Simulation summary

With GW (G₀W₀@LDA), we obtain for zinc-blende InP (-3% uniaxial strain along [110], other dimensions held) a calculated smallest valence-to-conduction band gap at the same k-point of 1.031 eV. In the lab, unstrained InP (zincblende, F-43m) shows a band gap of 1.34 eV (300 K, direct). With DFT (LDA), we obtain for Ta2Mo2CN3 (P4/mmm) (at 8 GPa) (remark: doubtful) a density of states within about 0.2 eV of the Fermi energy of 0.604 states/eV per atom. With DFT-PBE, we obtain for FeNi3B2 (Fmm2) a cell parameter a of 4.223 Å, a b lattice parameter of 7.126 Å, a cell parameter along the c axis of 7.070 Å, a crystal density of 7.915 g/cm³ and a mean nearest-neighbour (NN) spacing of 2.133 Å. Calculations on PtBi4 (No. 125) (+1.8% shear strain between [110] and [001]) with WC (remark: doubtful: it includes the strain energy of another functional's geometry) yield a strain-induced change in total energy of 0.037 meV/atom. With DFT-PBE, we obtain for Pb3ZrTi2O9 (No. 65) (at 8 GPa) a harmonic average of the effective mass of holes over crystal directions of 0.453 mₑ. Calculations on a sheet of ZrSnTe4 (+2.4% uniaxial strain along a shortest lattice vector, other dimensions held) with DFT (LDA) yield a calculated E_gap of 0.00 eV. With PET-OMAD-S (machine-learned potential), we obtain for Mg3Pb3S5Se (No. 156) a formation energy per atom of -0.95 eV per atom. With DFT-HSE06, we obtain for InGa2P2Sb (No. 119) a calculated smallest valence-to-conduction band gap at the same k-point of 0.939 eV. With DFT-PBEsol, we obtain for Co3Fe (No. 12) a formation energy per atom of 0.03 eV per atom. With PBEsol+D3(BJ), we obtain for AuCuSb (No. 25) a density of states within about 0.2 eV of the Fermi energy of 0.361 states/eV per atom. With MACE-MPA-0 (machine-learned potential), we obtain for RuRhCo8 (No. 156) (-2% uniaxial strain along [11-20]) an atomic volume of 11.6 A^3/atom. Calculations on CuSbCl4 (No. 10) with PBE+D3(BJ) (remark: doubtful) yield a harmonic average of the effective mass of holes over crystal directions of 3.132 mₑ. With DFT-PBEsol, we obtain for BiS3 (No. 160) an atomic volume of 24.4 A^3/atom. With AM05, we obtain for Mg2GeSnO6 (No. 9) (+1% biaxial strain in the (100) plane) a harmonic average of the effective mass of holes over crystal directions of 5.091 mₑ. With CHGNet 0.3.0 (machine-learned potential), we obtain for 14H-SiC (P3m1) (+1.5% biaxial strain in the (10-10) plane, other dimensions held) a strain-induced change in total energy of 6.542 meV/atom and a direction-averaged in-plane stress σip (positive for tension) of 5.992 GPa. With DFT-PBEsol, we obtain for In4SbAs3 (No. 215) a crystal density of 5.615 g/cm³, a mean nearest-neighbour (NN) spacing of 2.671 Å, a cell parameter a of 6.200 Å and a Sb-site bond length averaged over the 4 nearest neighbours of 2.772 Å.